At the LDA level, a neutral copper antisite on the indium site (CuIn) in ScCu2InO4 (space group P-3m1) ((0001) biaxial strain ε = -1%, 32-atom cell, relative to the pure elements) (remark: doubtful: it includes the strain energy of another functional's geometry) shows a ΔE_f of 3.03 eV.

According to PBE, a neutral missing hafnium atom (VHf) in TiHfCN (space group P4/mmm) (-1% biaxial strain in the (001) plane of the ordered structure, 32-atom supercell, referenced to the pure elements) (remark: doubtful: it includes the strain energy of another functional's geometry) has a ΔE_f of 4.58 eV.

According to PW91, a neutral missing oxygen atom (VO) (2-fold site) in La2Si3O9 (space group P63/m) (28-site supercell, all Δμ = 0 relative to the elemental phases) (remark: doubtful: it includes the strain energy of another functional's geometry) has a ΔE_f of 5.10 eV.

At the LDA level, a neutral missing tantalum atom (VTa) in TaMoS2Se2 (space group P3m1) (24-site supercell, all Δμ = 0 relative to the elemental phases) (remark: doubtful: it includes the strain energy of another functional's geometry) shows a ΔE_f of 4.59 eV.

According to PBEsol, a neutral Ta-on-Be antisite (14-fold site) in Be12Ta (space group C2/m) (26-atom cell, Be-rich) has a ΔE_f of 3.43 eV.

According to r2SCAN, a neutral C vacancy (site 1 of 2) in Ti4C3N (space group R-3m) (32-atom cell, from the pure elements) (remark: doubtful: it includes the strain energy of another functional's geometry) has a ΔE_f of 1.35 eV.

According to AM05, a neutral germanium antisite on the sulfur site (GeS) in GeS (space group R3m) (supercell size: 32 atoms, chemical potential limit: Ge-rich) (remark: doubtful: it includes the strain energy of another functional's geometry) has a ΔE_f of 1.15 eV.

According to PBEsol, a neutral Si vacancy (site 1 of 4) in TaSi4C5 (space group P3m1) (40-atom cell, from the pure elements) has a ΔE_f of 6.76 eV.

According to PBE+D3(BJ), the neutral aluminum self-interstitial (Al_i) in Al2TeSe (space group R3m) (52-site supercell, all Δμ = 0 relative to the elemental phases) has a ΔE_f of 1.60 eV.

According to PBEsol, a neutral missing tin atom (VSn) (site 3 of 3) in SiSn (space group Imm2) (supercell size: 30 atoms, chemical potential limit: Si-rich) has a ΔE_f of 1.93 eV.

At the PBEsol level, a neutral oxygen interstitial defect (O_i) in FeNi (space group R-3m) (supercell size: 32 atoms, chemical potential limit: Ni-rich) shows a ΔE_f of -0.28 eV.

At the PBEsol level, a neutral missing magnesium atom (VMg) (site 1 of 2) in Mg2CdZn3Te6 (space group P3m1) (36-site supercell, all Δμ = 0 relative to the elemental phases) (remark: doubtful) shows a ΔE_f of 3.32 eV.

At the PBE level, a neutral missing aluminum atom (VAl) (site 2 of 4) in TiTaAl4 (space group Amm2) (36-site supercell, all Δμ = 0 relative to the elemental phases) (remark: doubtful: it includes the strain energy of another functional's geometry) shows a ΔE_f of 1.54 eV.

According to r2SCAN, a neutral missing oxygen atom (VO) (site 2 of 4) in KLaFeTaO6 (space group P4mm) (30-site supercell, all Δμ = 0 relative to the elemental phases) (remark: not the ground state; doubtful: it includes the strain energy of another functional's geometry) has a ΔE_f of 4.98 eV.

At the r2SCAN+D3(BJ) level, a neutral Ga vacancy (site 2 of 3) in InGa3S4 (space group P3m1) (32-atom cell, from the pure elements) shows a ΔE_f of 3.66 eV.

According to r2SCAN+rVV10, a neutral missing bismuth atom (VBi) (next to 1 Se and 5 Te) in BiSbSeTe2 (space group P1) (30-site supercell, all Δμ = 0 relative to the elemental phases) (remark: doubtful: it includes the strain energy of another functional's geometry) has a ΔE_f of 1.61 eV.

According to r2SCAN, a neutral missing antimony atom (VSb) (site 2 of 7) in Zr4GeSb7 (space group Pm) (24-site supercell, all Δμ = 0 relative to the elemental phases) has a ΔE_f of 2.42 eV.

According to SCAN, a neutral lithium antisite on the niobium site (LiNb) in Li2TaNbO6 (space group R3) (40-site supercell, all Δμ = 0 relative to the elemental phases) (remark: doubtful: it includes the strain energy of another functional's geometry) has a ΔE_f of 13.64 eV.

According to PBEsol, a neutral missing oxygen atom (VO) (next to 1 Cd, 1 Sn and 2 Zn) in CdZn3Sn2O8 (space group Imm2) (28-site supercell, all Δμ = 0 relative to the elemental phases) has a ΔE_f of 3.21 eV.

According to r2SCAN+rVV10, a neutral lithium interstitial defect (Li_i) in ZrTi3O8 (space group Cm) (36-site supercell, all Δμ = 0 relative to the elemental phases) (remark: doubtful: it includes the strain energy of another functional's geometry) has a ΔE_f of -1.65 eV.

At the PBE level, a neutral Mo-on-Ta antisite in TaWMo (space group P3m1) (27-atom cell, from the pure elements) (remark: doubtful) shows a ΔE_f of 0.13 eV.

At the WC level, a neutral missing nitrogen atom (VN) (next to 1 Al, 3 In and 2 Sc) in Sc2In3AlN6 (space group Pm) (24-site supercell, all Δμ = 0 relative to the elemental phases) (remark: doubtful: it includes the strain energy of another functional's geometry) shows a ΔE_f of 2.95 eV.

According to SCAN, a neutral missing aluminum atom (VAl) in MgAl2 (space group Fd-3m) (supercell size: 48 atoms, chemical potential limit: Mg-rich) (remark: doubtful: it includes the strain energy of another functional's geometry) has a ΔE_f of 0.65 eV.

According to PBEsol, a neutral germanium vacancy (VGe) in Ge (space group P-3m1) (36-site supercell, all Δμ = 0 relative to the elemental phases) (remark: doubtful) has a ΔE_f of 2.15 eV. In the lab, Ge (Fd-3m) shows a vacancy formation energy of 2.01 eV (from quenched-in thermal acceptors, quenching and annealing).

At the PBEsol level, a neutral aluminum antisite on the gallium site (AlGa) (site 2 of 2) in AlGaN2 (space group P3m1) (32-site supercell, all Δμ = 0 relative to the elemental phases) shows a ΔE_f of -1.79 eV.

At the r2SCAN level, a neutral Ag-on-Pd antisite in Ag2PdO2 (space group Immm) (35-atom cell, from the pure elements) shows a ΔE_f of 1.03 eV.

According to r2SCAN, a neutral missing lithium atom (VLi) in LiZn3 (space group P63/mmc) (supercell size: 24 atoms, chemical potential limit: Zn-rich) has a ΔE_f of 0.55 eV.

According to PET-OMat-S (machine-learned potential), a neutral missing nitrogen atom (VN) (site 1 of 3) in Ti4NbN5 (space group R-3m) (40-site supercell, all Δμ = 0 relative to the elemental phases) has a ΔE_f of 1.87 eV.

According to PBEsol+D3, a neutral missing cesium atom (VCs) in Cs2HgO2 (space group I4/mmm) ((001) biaxial strain ε = -2%, 25-atom cell, relative to the pure elements) has a ΔE_f of 3.99 eV.

At the MACE-MPA-0 (machine-learned potential) level, a neutral Si-on-Sn antisite (site 2 of 2) in Sn2GeSiO8 (space group Cmm2) (24-atom cell, from the pure elements) shows a ΔE_f of -1.74 eV.

At the PET-OMat-S (machine-learned potential) level, a neutral missing silicon atom (VSi) in TaSiAs (space group P4/nmm) (24-site supercell, all Δμ = 0 relative to the elemental phases) shows a ΔE_f of 2.22 eV.

According to PBEsol, a neutral manganese antisite on the magnesium site (MnMg) (site 3 of 3) in MgMnTe2 (space group P3m1) (36-site supercell, all Δμ = 0 relative to the elemental phases) has a ΔE_f of 1.87 eV.